Si3H, Sb substituting for Si (site 2 of 3) in a sheet, 1 in 24 | DFT-PBEsol | lattice parameter a 3.883 angstrom | z_max − z_min of the atomic positions 10.06 angstrom | ⟨dNN⟩ (dopant site, 4-fold coordination) 2.555 angstrom | relative variation of the area per atom 2.204 %